| Compound | Symmetry | Method | r2SCAN electron mean free path at 300 K [nm] |
|---|---|---|---|
| Li5MgSi2 | P-4m2 | phonons alone in r2SCAN, at 300 K | 12.2 |